First-principles data

1. (0001) surface of α (corundum, R-3c) Ga2O3, bare, most stable termination found: r²SCAN+rVV10 (remark: not checked against measurements) excess surface energy 1.50 J/m2